Calculated properties

KCuSeBr6 (space group C2); HSE06; calculated minimum direct band gap 1.92 eV; bandgap calculated with spin–orbit coupling (SOC) 1.79 eV
CeThO4 (space group P4/mmm); r2SCAN; effective hole mass parallel to the ab plane 1.3 m₀; effective hole mass along the crystallographic c axis 1.1 m₀